{"compound": "In4CdSb4Se", "space_group": "R3m", "system": "temp. 600 K", "method": "r2SCAN+rVV10", "grain-interior phonon thermal conductivity parallel to a at 100 nm grain size [W/(m K)]": 1.8, "intragranular κ_lat along the b axis (grain size 100 nm) [W/(m K)]": 1.8, "κL ∥ c (within one 100 nm grain) [W/(m K)]": 1.4}
{"compound": "Y4N2S3", "space_group": "C2/m", "system": "temp. 300 K", "method": "r2SCAN", "grain-interior phonon thermal conductivity parallel to a at 100 nm grain size [W/(m K)]": 3.8, "intragranular κ_lat along the b axis (grain size 100 nm) [W/(m K)]": 8.7, "κL ∥ c (within one 100 nm grain) [W/(m K)]": 4.1}
{"compound": "Rh2CaO4", "space_group": "Pnma", "system": "temp. 600 K", "method": "r2SCAN", "grain-interior phonon thermal conductivity parallel to a at 100 nm grain size [W/(m K)]": 2.8, "intragranular κ_lat along the b axis (grain size 100 nm) [W/(m K)]": 8.2, "κL ∥ c (within one 100 nm grain) [W/(m K)]": 3.6}
{"compound": "Cr2CoSe3S", "space_group": "Cm", "system": "temp. 300 K", "method": "r2SCAN", "grain-interior phonon thermal conductivity parallel to a at 100 nm grain size [W/(m K)]": 1.9, "intragranular κ_lat along the b axis (grain size 100 nm) [W/(m K)]": 3.5, "κL ∥ c (within one 100 nm grain) [W/(m K)]": 2.7}
{"compound": "In2Ba2O5", "space_group": "C2/m", "system": "temp. 300 K", "method": "r2SCAN", "grain-interior phonon thermal conductivity parallel to a at 100 nm grain size [W/(m K)]": 2.1, "intragranular κ_lat along the b axis (grain size 100 nm) [W/(m K)]": 2.8, "κL ∥ c (within one 100 nm grain) [W/(m K)]": 2.0}
{"compound": "AgAsO2", "space_group": "C2", "system": "temp. 300 K", "method": "r2SCAN", "grain-interior phonon thermal conductivity parallel to a at 100 nm grain size [W/(m K)]": 0.90, "intragranular κ_lat along the b axis (grain size 100 nm) [W/(m K)]": 1.1, "κL ∥ c (within one 100 nm grain) [W/(m K)]": 1.1}
{"compound": "GaInCu2Te4", "space_group": "I-42m", "system": "temp. 600 K", "method": "r2SCAN+rVV10", "grain-interior phonon thermal conductivity parallel to a at 100 nm grain size [W/(m K)]": 2.5, "intragranular κ_lat along the b axis (grain size 100 nm) [W/(m K)]": 2.5, "κL ∥ c (within one 100 nm grain) [W/(m K)]": 1.9}
{"compound": "Ir3Si4", "space_group": "Pnma", "system": "at 600 K", "method": "r2SCAN", "remark": "metallic, and in good metals electrons carry most of the heat; the lattice part leaves out scattering by electrons, so may be too high", "grain-interior phonon thermal conductivity parallel to a at 100 nm grain size [W/(m K)]": 2.7, "intragranular κ_lat along the b axis (grain size 100 nm) [W/(m K)]": 3.7, "κL ∥ c (within one 100 nm grain) [W/(m K)]": 3.0}
{"compound": "FeMgRb2H6", "space_group": "P-3m1", "system": "temp. 300 K", "method": "r2SCAN", "grain-interior phonon thermal conductivity parallel to a at 100 nm grain size [W/(m K)]": 1.9, "intragranular κ_lat along the b axis (grain size 100 nm) [W/(m K)]": 1.9, "κL ∥ c (within one 100 nm grain) [W/(m K)]": 14}
{"compound": "Sn2ZnBeAs4", "space_group": "I-4", "system": "temp. 600 K", "method": "r2SCAN", "grain-interior phonon thermal conductivity parallel to a at 100 nm grain size [W/(m K)]": 4.4, "intragranular κ_lat along the b axis (grain size 100 nm) [W/(m K)]": 4.4, "κL ∥ c (within one 100 nm grain) [W/(m K)]": 3.7}
{"compound": "Sr2NBr", "space_group": "R-3m", "system": "temp. 600 K", "method": "r2SCAN", "grain-interior phonon thermal conductivity parallel to a at 100 nm grain size [W/(m K)]": 1.8, "intragranular κ_lat along the b axis (grain size 100 nm) [W/(m K)]": 1.8, "κL ∥ c (within one 100 nm grain) [W/(m K)]": 1.0}
{"compound": "TaHoCa2O6", "space_group": "P2_1/c", "system": "temp. 300 K", "method": "r2SCAN", "grain-interior phonon thermal conductivity parallel to a at 100 nm grain size [W/(m K)]": 2.4, "intragranular κ_lat along the b axis (grain size 100 nm) [W/(m K)]": 2.3, "κL ∥ c (within one 100 nm grain) [W/(m K)]": 2.4}
{"compound": "Sn2TiCa2O8", "space_group": "C2/m", "system": "temp. 600 K", "method": "r2SCAN", "grain-interior phonon thermal conductivity parallel to a at 100 nm grain size [W/(m K)]": 2.1, "intragranular κ_lat along the b axis (grain size 100 nm) [W/(m K)]": 3.4, "κL ∥ c (within one 100 nm grain) [W/(m K)]": 3.0}
{"compound": "MoInO4", "space_group": "C2/c", "system": "temp. 600 K", "method": "r2SCAN+U", "grain-interior phonon thermal conductivity parallel to a at 100 nm grain size [W/(m K)]": 3.0, "intragranular κ_lat along the b axis (grain size 100 nm) [W/(m K)]": 1.7, "κL ∥ c (within one 100 nm grain) [W/(m K)]": 3.0}
{"compound": "CdLi2SiO4", "space_group": "Pmn2_1", "system": "temp. 600 K", "method": "r2SCAN", "grain-interior phonon thermal conductivity parallel to a at 100 nm grain size [W/(m K)]": 3.2, "intragranular κ_lat along the b axis (grain size 100 nm) [W/(m K)]": 1.7, "κL ∥ c (within one 100 nm grain) [W/(m K)]": 2.4}
{"compound": "AlGaCu2S4", "space_group": "I-42m", "system": "temp. 600 K", "method": "r2SCAN", "grain-interior phonon thermal conductivity parallel to a at 100 nm grain size [W/(m K)]": 2.4, "intragranular κ_lat along the b axis (grain size 100 nm) [W/(m K)]": 2.4, "κL ∥ c (within one 100 nm grain) [W/(m K)]": 1.7}
{"compound": "ZnCdMg6O8", "space_group": "P4/mmm", "system": "temp. 600 K", "method": "r2SCAN", "grain-interior phonon thermal conductivity parallel to a at 100 nm grain size [W/(m K)]": 4.1, "intragranular κ_lat along the b axis (grain size 100 nm) [W/(m K)]": 4.1, "κL ∥ c (within one 100 nm grain) [W/(m K)]": 2.2}
{"compound": "Sr4OI6", "space_group": "P6_3mc", "system": "temp. 300 K", "method": "r2SCAN+rVV10", "grain-interior phonon thermal conductivity parallel to a at 100 nm grain size [W/(m K)]": 0.47, "intragranular κ_lat along the b axis (grain size 100 nm) [W/(m K)]": 0.47, "κL ∥ c (within one 100 nm grain) [W/(m K)]": 0.56}
{"compound": "AuAgTeS3", "space_group": "P2_1/m", "system": "temp. 300 K", "method": "r2SCAN", "grain-interior phonon thermal conductivity parallel to a at 100 nm grain size [W/(m K)]": 0.67, "intragranular κ_lat along the b axis (grain size 100 nm) [W/(m K)]": 1.6, "κL ∥ c (within one 100 nm grain) [W/(m K)]": 1.4}
{"compound": "Sr5Si2N6", "space_group": "C2/c", "system": "temp. 300 K", "method": "r2SCAN", "grain-interior phonon thermal conductivity parallel to a at 100 nm grain size [W/(m K)]": 1.6, "intragranular κ_lat along the b axis (grain size 100 nm) [W/(m K)]": 1.3, "κL ∥ c (within one 100 nm grain) [W/(m K)]": 1.3}
{"compound": "AlGaZnO4", "space_group": "Imma", "system": "temp. 300 K", "method": "r2SCAN", "grain-interior phonon thermal conductivity parallel to a at 100 nm grain size [W/(m K)]": 12, "intragranular κ_lat along the b axis (grain size 100 nm) [W/(m K)]": 11, "κL ∥ c (within one 100 nm grain) [W/(m K)]": 9.5}
{"compound": "TbTlSe2", "space_group": "R-3m", "system": "temp. 300 K", "method": "r2SCAN+rVV10", "grain-interior phonon thermal conductivity parallel to a at 100 nm grain size [W/(m K)]": 1.4, "intragranular κ_lat along the b axis (grain size 100 nm) [W/(m K)]": 1.4, "κL ∥ c (within one 100 nm grain) [W/(m K)]": 0.83}
{"compound": "Ru4Sr7O19", "space_group": "C2/m", "system": "temp. 300 K", "method": "r2SCAN", "grain-interior phonon thermal conductivity parallel to a at 100 nm grain size [W/(m K)]": 1.1, "intragranular κ_lat along the b axis (grain size 100 nm) [W/(m K)]": 1.7, "κL ∥ c (within one 100 nm grain) [W/(m K)]": 1.2}
{"compound": "Ga2BaTe4", "space_group": "Cccm", "system": "temp. 300 K", "method": "r2SCAN+rVV10", "grain-interior phonon thermal conductivity parallel to a at 100 nm grain size [W/(m K)]": 1.9, "intragranular κ_lat along the b axis (grain size 100 nm) [W/(m K)]": 1.1, "κL ∥ c (within one 100 nm grain) [W/(m K)]": 0.82}
{"compound": "SrSe2", "space_group": "I4/mcm", "system": "at 300 K", "method": "r2SCAN+rVV10", "grain-interior phonon thermal conductivity parallel to a at 100 nm grain size [W/(m K)]": 2.7, "intragranular κ_lat along the b axis (grain size 100 nm) [W/(m K)]": 2.7, "κL ∥ c (within one 100 nm grain) [W/(m K)]": 2.2}
{"compound": "RhZnCuO4", "space_group": "Imma", "system": "temp. 600 K", "method": "r2SCAN", "grain-interior phonon thermal conductivity parallel to a at 100 nm grain size [W/(m K)]": 5.2, "intragranular κ_lat along the b axis (grain size 100 nm) [W/(m K)]": 7.2, "κL ∥ c (within one 100 nm grain) [W/(m K)]": 5.4}
{"compound": "HgMgO2", "space_group": "C2/c", "system": "temp. 300 K", "method": "r2SCAN", "grain-interior phonon thermal conductivity parallel to a at 100 nm grain size [W/(m K)]": 8.3, "intragranular κ_lat along the b axis (grain size 100 nm) [W/(m K)]": 8.0, "κL ∥ c (within one 100 nm grain) [W/(m K)]": 10}
{"compound": "ScO2", "space_group": "C2/m", "system": "temp. 600 K", "method": "r2SCAN", "grain-interior phonon thermal conductivity parallel to a at 100 nm grain size [W/(m K)]": 9.5, "intragranular κ_lat along the b axis (grain size 100 nm) [W/(m K)]": 8.9, "κL ∥ c (within one 100 nm grain) [W/(m K)]": 8.2}
{"compound": "RuSbO4", "space_group": "I4_1md", "system": "temp. 600 K", "method": "r2SCAN", "grain-interior phonon thermal conductivity parallel to a at 100 nm grain size [W/(m K)]": 10, "intragranular κ_lat along the b axis (grain size 100 nm) [W/(m K)]": 10, "κL ∥ c (within one 100 nm grain) [W/(m K)]": 14}
{"compound": "W2CaO6", "space_group": "C2/m", "system": "temp. 300 K", "method": "r2SCAN+U", "grain-interior phonon thermal conductivity parallel to a at 100 nm grain size [W/(m K)]": 5.0, "intragranular κ_lat along the b axis (grain size 100 nm) [W/(m K)]": 5.5, "κL ∥ c (within one 100 nm grain) [W/(m K)]": 2.6}
{"compound": "Ga3AlSe4", "space_group": "P63mc", "system": "at 600 K", "method": "r2SCAN+rVV10", "grain-interior phonon thermal conductivity parallel to a at 100 nm grain size [W/(m K)]": 7.5, "intragranular κ_lat along the b axis (grain size 100 nm) [W/(m K)]": 7.5, "κL ∥ c (within one 100 nm grain) [W/(m K)]": 0.28}
{"compound": "In2NiSe4", "space_group": "P1", "system": "temp. 600 K", "method": "r2SCAN+rVV10", "grain-interior phonon thermal conductivity parallel to a at 100 nm grain size [W/(m K)]": 0.77, "intragranular κ_lat along the b axis (grain size 100 nm) [W/(m K)]": 0.81, "κL ∥ c (within one 100 nm grain) [W/(m K)]": 0.87}